parallel-aligned InSe homobilayer halfway along the AbbA BccB to AbbA CaaC switching pathway, in-plane lattice strained +1% along both axes, site letters run upward, cations lowercase and anions uppercase; HSE06-D3(BJ) on r2SCAN+rVV10 geometries (remark: not checked against measurements; sensitive to the layer spacing, which this method didn't relax); stacking energy relative to AbbA BccB 31.11 meV per unit cell